Calculated properties

Task: estimate the MS-B86bl result for Co<sub>3</sub>AuSb<sub>12</sub> in R-3, No. 148.
Answer: DOS within ~0.4 eV of E<sub>F</sub> 0.426 states/eV per atom